DFT results

LaMg3Zn3 in P63/m, No. 176; r2SCAN meta-GGA; hyperbolic spectral bandwidth Δ(ħω): 0.00 eV; avg. Im ε_inter for λ from 800 to 2500 nm: 55
CaPaMo2O8 in I-4; r2SCAN+U; effective mass of electrons: 6.30 m_e
Sr3Pd6As4P2 in Immm; r2SCAN meta-GGA; Pd 4d electron count per atom (filled states): 9.3; normalized first moment of the occupied Pd 4d projected density of states about EF: -3.28 eV; As 4s electron count per atom (filled states): 1.7; normalized first moment of the occupied As 4s projected density of states about EF: -11.38 eV; As 4p electron count per atom (filled states): 3.9; normalized first moment of the occupied As 4p projected density of states about EF: -3.59 eV
C7H8O2 in P21/c, No. 14; r2SCAN+rVV10 shifted to the HSE06 gap; absorption threshold for vertical transitions at α = 1 μm⁻¹: 6.31 eV; calculated absorption edge offset above Eg: 0.13 eV; absorption threshold for vertical transitions at α = 10 μm⁻¹: 6.93 eV; direct absorption coefficient at 589 nm: 0.00 per μm; ideal solar cell efficiency for a 0.5 μm thick absorber with direct absorption only: 0.0 %